With DFT (PBE), we obtain for SmScSb (I4/mmm) (remark: 4f moments left out) a highest magnetic moment on any atom of 0.35 μ_B, a magnetisation μ<sub>0M</sub> of 0.00 T, an unsigned degree of spin polarisation at E<sub>F</sub> of 0.0 % and a ferromagnetic stabilization energy relative to the lowest competing magnetic order of 0.0 meV per magnetic atom.
With HSE06 hybrid DFT, we obtain for BiLu<sub>2</sub>O<sub>3</sub>F<sub>3</sub> (#44) a calculated smallest direct gap of 4.41 eV and a calculated density of 9.00 g cm⁻³.